Simulation summary

HISS predicts that AlGa8Ni6 (R-3, #148) has a DOS within ~0.4 eV of EF of 0.209 states/eV per atom.
OFR2 gives CaNi4AsP2 (P4/mmm) a DOS within ~0.4 eV of EF of 0.647 states/eV per atom.